With r²SCAN+rVV10, we obtain for CsRbSr2Bi2 [P4mm] a calculated lowest direct bandgap including spin-orbit interaction of 0.80 eV.
With r²SCAN+U, we obtain for Ni3Fe2Sb(PO4)6 [R3] an electronic density of states at the Fermi level N(EF) of 0.18 per eV per atom.